| formula | symmetry | system | method | E_vac − E_CBM [eV] |
|---|---|---|---|---|
| Ge2SeTe | Cm | (010) surface, 4.0 Å film | HSE06 hybrid DFT | 3.86 |